Simulation summary

crystal, symmetry, case, functional, remark, result, experimental value
Li4OsH6, R-3c, "neutral V(Os) defect, 44 atoms/cell", vdW-DF2, -, net spin moment of the cell 2 μB; largest spin moment on one atom 0.620 μB, -
La2Ir3PdAl4, P-4m2, "neutral Al interstitial, 40-atom cell, from the pure elements", r2SCAN, -, formation energy 2.35 eV, -
TaTi4C5, I4/m, "neutral V(C) defect (next to 1 Ta and 5 Ti), 30 atoms/cell", HSE06, -, density of states within about 0.4 eV of the Fermi level 0.162 states/eV per atom, -
SnGe4, I4_1/a, "Ga(Sn) defect, 1 out of 6", OFR2, doubtful: it includes the strain energy of another functional's geometry, substitution energy -0.05 eV, -
CdZnS2, P-4m2, "neutral S(i) defect, 32 atoms/cell", WC, -, calculated widest gap near the Fermi level 1.167 eV; calculated gap between filled and empty levels 1.167 eV, -
zirconium orthogermanate, I4_1/a, -, r2SCAN, -, lattice constant a 4.873 Å; lattice constant c 10.59 Å, "a = 4.87, c = 10.57 Å (scheelite type)"
HfCu4Zn4(110) slab, I4/mmm, 11.9-Å-thick slab, r²SCAN+SOC, -, work function 4.51 eV, -
Mg6ZnGa, Amm2, "neutral V(Mg) defect (site 2 of 4), 32-atom host supercell, chemical potentials taken from the elemental phases", MS0, doubtful: it includes the strain energy of another functional's geometry, formation energy 0.54 eV, -
KYIn2Cl6, R3, "neutral V(In) defect (site 2 of 2), 30 atoms/cell", SOGGA11-X, doubtful, calculated widest gap near the Fermi level 2.780 eV, -
Pd5ZnP, P4/mmm, "neutral Pd(i) defect, 28 atoms/cell", r²SCAN+rVV10, -, density of states within about 0.4 eV of the Fermi level 0.372 states/eV per atom, -
TcP3(010) slab, Pnma, 7.7-Å-thick slab, r²SCAN+SOC, doubtful: it includes the strain energy of another functional's geometry, surface energy 1.60 J/m², -
L21 FeCo2Ge, -, "Zr(Fe) defect, 1 out of 8", PBEsol+DMFT, -, largest lasting moment of a d shell in the paramagnet 2.570 μB; largest instantaneous moment of a d shell 2.758 μB, -
Ti2Ru3Sb2, R3m, "As(Sb) defect (11-fold site), 1 out of 14", HSE06, -, calculated widest gap near the Fermi level 1.091 eV; calculated gap between filled and empty levels 1.091 eV, -
AlB2-type titanium diboride, P6/mmm, "Li(Ti) defect, 1 out of 8", HSEsol, -, density of states within about 0.4 eV of the Fermi level 0.142 states/eV per atom, -
Nb4WGe3(101) slab, I4/mcm, 11.4-Å-thick slab, PBEsol, -, work function 4.16 eV, -
ReO2F3, P21/c, "Cl substituting for O (site 2 of 2), 1 in 16", mBEEF, doubtful: it includes the strain energy of another functional's geometry, substitution energy 1.44 eV, -
Al2Ti2GeO9, C2/m, "P substituting for O (site 3 of 7), 1 in 18", PBEsol, doubtful, net spin moment of the cell 0.500 μB; largest spin moment on one atom 0.215 μB, -
La3LuO6, R-3, -, HSE06, -, calculated widest gap near the Fermi level 5.342 eV; calculated gap between filled and empty levels 5.342 eV, -
Pt2AgAuGa4, Pm, -, HSE06, -, formation energy -0.48 eV per atom, -
Mo2Ru3Ni, P3m1, -, PET-OMat-S (machine-learned potential), -, lowest optical phonon at the zone centre (negative if imaginary) 65.89 cm⁻¹, -
TiAu2Al, Fm-3m, "Pt(Au) defect, 1 out of 16", WC, doubtful: it includes the strain energy of another functional's geometry, substitution energy -0.93 eV, -
Fe2CoPt2Ni, P4mm, -, PBEsol, -, magnetic moment 1.47 μB per atom, -
RbBrF2, R-3m, -, GW (G0W0@PBE), -, calculated smallest direct gap 7.064 eV, -
Co21Ni2Pt, Immm, -, r2SCAN, -, calculated band gap 0.00 eV, -